First-principles data

Q: What does r2SCAN+rVV10 give for SnSb$_{2}$Te$_{4}$ (space group R$\bar{3}$m, rhombohedral)?
A: The density is 6.37 g cm⁻³, the decomposition energy ΔE$_{d}$ (compound minus competing phases) is 1 meV per atom and the crystal binding energy relative to isolated atoms is 2.90 eV atom⁻¹.
When SnSb2Te4 (trigonal, R-3m) is measured, the density is 6.493 g/cm³ (calculated from lattice parameters).

Q: What does r2SCAN+rVV10 give for the LaY$_{3}$Rh$_{3}$PtSbTe$_{3}$(11$\bar{2}$0) surface (space group R3m, rhombohedral)?
A: The surface energy per unit area is 1.19 J/m².

Task: estimate the DFT-HSE06 result for cubic BaZrO$_{3}$.
Answer: net magnetization 0.00 Bohr magnetons per atom

Q: What does DFT-r2SCAN give for the Ba$_{3}$Pt$_{4}$As$_{4}$(0 1 7) surface (space group Immm, orthorhombic)?
A: The electron work function is 3.47 eV.

Q: What does DFT-r2SCAN give for Cs$_{2}$NaNi$_{3}$RhTe$_{6}$ (space group R$\bar{3}$m, rhombohedral)?
A: The calculated electronic band gap is 0.51 eV.

Task: estimate the DFT-HSE06 result for GdAlO$_{3}$ perovskite (space group Pnma, orthorhombic) (temperature: 300).
Answer: τ$_{4ph}$⁻¹/τ$_{tot}$⁻¹ for heat-carrying phonons at T = 300 K (HSE06, Boltzmann equation) 4.3 % and thermal-conductivity-weighted median phonon mean free path at 300 K from HSE06 BTE calculations 92.0 nm

Task: estimate the DFT-r2SCAN result for LiAl$_{3}$O$_{4}$(OH)$_{2}$ (space group R3m, rhombohedral).
Answer: modulus of rigidity 85 GPa and E 216 GPa

Task: estimate the at 0 K, the Pockels tensor result for Ti(NO$_{3}$)$_{4}$ (space group P2$_{1}$/c, monoclinic).
Answer: largest clamped electro-optic coefficient 0.00 pm/V, constant-strain n³r normalised by the permittivity along the field for the most favourable direction 0.00 pm/V and highest clamped EO figure of merit n³r 0.00 pm/V

Task: estimate the DFT-r2SCAN result for Cu$_{3}$In$_{7}$ (space group Im$\bar{3}$m, cubic).
Answer: density 7.90 g cm⁻³, decomposition energy ΔE$_{d}$ (compound minus competing phases) 66 meV per atom, crystal binding energy relative to isolated atoms 2.85 eV atom⁻¹ and total density of states (TDOS) at E$_{F}$ 0.37 per eV per atom

Q: What does DFT-r2SCAN give for Li$_{3}$Zr$_{2}$NbIrPt$_{2}$Ga$_{3}$ (space group Imm2, orthorhombic)?
A: The calculated minimum direct band gap is 1.61 eV and the calculated band gap including spin-orbit coupling is 1.13 eV.

Task: estimate the r2SCAN+rVV10 result for KSbS$_{2}$ (space group C2/c, monoclinic).
Answer: modulus of rigidity 15 GPa and E 36 GPa

Q: What does DFT-r2SCAN give for Ba$_{2}$Ti$_{3}$SnO$_{9}$ (space group Pmm2, orthorhombic)?
A: The cell volume per atom is 13.2 Å^3/atom.

Task: estimate the PBEsol, with the gap widened to HSE06's result for zinc-blende BeTe (carriers: both).
Answer: high-frequency dielectric constant with the band gap corrected to the HSE06 value 6.7 and static dielectric constant ε$_{0}$ with a scissor correction to the HSE06 gap 7.8

Task: estimate the DFT-r2SCAN result for the (110) surface of Ca3AlO (space group Pm-3m).
Answer: electron work function 2.45 eV

Task: estimate the r2SCAN with independent particles and HSE06's gap, at long wavelengths result for Cu$_{4}$Ge$_{2}$HI$_{4}$Br (space group P$\bar{3}$m1, trigonal).
Answer: long-wavelength birefringence in the independent-particle approximation 0.149 and zero-frequency IPA refractive index n(0) 2.51

Q: What does r2SCAN+rVV10 give for Nd2O2(SO4) (space group C2/c) (remark: 4f moments left out)?
A: The net magnetization is 0.00 Bohr magnetons per atom.

Q: What does DFT-r2SCAN give for Ca3MgB8O16 (space group Pc)?
A: The density is 2.88 g cm⁻³, the decomposition energy ΔE$_{d}$ (compound minus competing phases) is 19 meV per atom and the crystal binding energy relative to isolated atoms is 6.52 eV atom⁻¹.

Q: What does a learned potential, Reuss's bound at 300 K, on a structure that the potential relaxed and DFT didn't give for HfTaCo (space group Fmmm, orthorhombic)?
A: The K$_{R}$ (300 K, MLIP) is 167.0 GPa.

Q: What does Boltzmann equation in r2SCAN give for LaScSi$_{2}$O$_{4}$N$_{2}$ (space group C2/c, monoclinic) (temperature: 300)?
A: The average lattice thermal conductivity at 300 K (r2SCAN) is 8.2 W/mK, the smallest principal value of the lattice thermal conductivity tensor at 300 K from the Boltzmann transport equation with r²SCAN is 6.79 W/mK, the max/min LTC anisotropy at 300 K (DFT-r2SCAN + BTE) is 1.48, the mean relative spectral width of the phonon modes at 300 K from Boltzmann transport theory at the r²SCAN level is 1.19 % and the coherence fraction κ$_{C}$/(κ$_{P}$ + κ$_{C}$) at 300 K from r2SCAN BTE calculations is 5.23 %.

Q: What does r2SCAN+rVV10 give for ThOBr (space group P4/nmm, tetragonal)?
A: The net magnetization is 0.25 Bohr magnetons per atom.

Task: estimate the DFT-r2SCAN result for Lu$_{2}$Ir$_{5}$InB$_{2}$ (space group P4/mbm, tetragonal).
Answer: compression modulus 221 GPa

Q: What does DFT-r2SCAN give for AcAlO$_{3}$ (space group Pm$\bar{3}$m, cubic)?
A: The cell volume per atom is 11.5 Å^3/atom.

Q: What does MPB, on r2SCAN with the gap of HSE06 give for SnGe$_{7}$B$_{24}$ (space group Cm, monoclinic)?
A: The minimum waveguide pitch (two guides, λ = 1550 nm) is 1028 nm.

Task: estimate the DFT-PBEsol result for the (100) surface of ScTi3N4 (space group Pm-3m).
Answer: surface energy per unit area 1.39 J/m²